Calculated properties

According to DD-r2SCANH with spin-orbit coupling, Pb₂BrCl₃ (C2/m) has a calculated bandgap of 4.35 eV.
According to the study of a defect (r2SCAN+rVV10, against HSE06's band edges), a H interstitial in Ga₇Te₁₀ (R32) has a defect formation energy at mid-gap under the most favorable growth conditions of 1.37 eV.
According to HSE, Sr₄CaCl₁₀ (R3̄m) has a volume of 28.0 Å^3/atom.
According to r²SCAN, Cu2ZnGeTe3S (Cm) has a formation energy from the elements of -0.28 eV per atom.
At the r²SCAN level, Ca3InO (Pm-3m) shows a formation energy from the elements of -1.58 eV per atom.
At the r²SCAN level, the (061) surface of Hf2Cu2Ga3 (Cmcm) shows an E_vac − E_F of 4.29 eV.
According to r²SCAN, Sr₆Nb₇O₂₁ (R3̄) (species: O2) has an average E_des (full O₂ desorption) of 10.12 eV per molecule and a theoretical gravimetric O₂ release capacity of 22.2 %.
According to r²SCAN, the (100) surface of HoAu2Zn9 (I41/amd) has a surface energy of 1.25 J/m².